First-principles data

NaAuS (Cmcm)
functional: PET-OMat-S (machine-learned potential)
GH: 7.65 GPa
Hill-averaged Young's modulus: 20.45 GPa
isotropic Poisson ratio (VRH): 0.337
speed of sound (longitudinal, polycrystalline): 2.329 km s⁻¹
polycrystalline transverse sound velocity: 1.155 km s⁻¹
θD from the mean sound velocity: 133.2 K

Nb₂MoCo (P4/mmm), ε_[001] = +2.4%, uniaxial
functional: LDA
calculated band gap: 0.00 eV

ScZrW₄ (F4̄3m), -2.25% equibiaxial strain in (111)
functional: PET-OMAD-S (machine-learned potential)
remark: without LO-TO splitting
ω_max(Γ): 279 cm^-1

SrZnGa (P6₃/mmc)
functional: HSE06
remark: doubtful: it relaxed to a cell whose proportions differ from the given one's by over 8%
compression modulus: 38 GPa